BaPbZr2O6 [No. 25], uniaxial strain ε = -2.4% along [100] | PBE | strain energy: 5.743 meV per atom | stress along the uniaxial loading direction (positive for tension): -4.981 GPa